NbReS4, sheet, +0.8% biaxial strain in its plane by PBE → avg. NN distance rNN 2.416 angstrom, separation of the outermost nuclei along the surface normal 3.179 angstrom, min. Nb–1NN distance 2.457 angstrom, distance from Nb to its farthest first-shell neighbor 2.470 angstrom
strontium hydride (SrH₂) (#225) by GW (G0W0 from PBEsol) → computed Eg^dir 4.846 eV
strontium titanium niobium oxide (Sr₂TiNbO₆) (#123), +2.4% uniaxial strain along [110] by PET-MAD-S 1.6 (machine-learned potential) → E_strain 5.332 meV per atom, uniaxial normal stress (compression negative) 5.619 GPa
Pb2SSe (Fd-3m) by PBEsol → crystal density 8.089 g/cm³, avg. NN distance rNN 2.979 angstrom, unit-cell parameter a 11.99 angstrom
lanthanum yttrium oxide (LaYO₃) (#167) by PBE → reciprocal of the direction-averaged inverse hole effective mass 0.958 m_0
Ni-Bi compound NiBi₂ (#157), on the lattice of PtBi2 by PBEsol (remark: doubtful) → electronic DOS in a window of about ±0.2 eV centered on the Fermi energy 0.545 states/eV per atom
zirconium sulfide (ZrS₂), two-dimensional crystal by PET-MAD-S 1.6 (machine-learned potential) → average in-plane Young's modulus of the sheet 73.89 N/m
FeCo3 (Pm-3m) by SCAN (remark: doubtful) → average electron speed at the Fermi level 4.756 10⁵ m/s
ReSeTe, two-dimensional crystal by LDA → work function 3.90 eV
Ga₂InP₂Sb (#156) by LDA (remark: without LO-TO splitting) → highest Γ-point phonon frequency 362 cm⁻¹
PdNiTe₂Se₂ (#10) by PET-OMat-S (machine-learned potential) → incompressibility 50 GPa
zirconium hafnium tin telluride (Zr₂HfSnTe₈), two-dimensional crystal, -0.8% biaxial strain in its plane by PBEsol (remark: doubtful) → electronic DOS in a window of about ±0.2 eV centered on the Fermi energy 0.307 states/eV per atom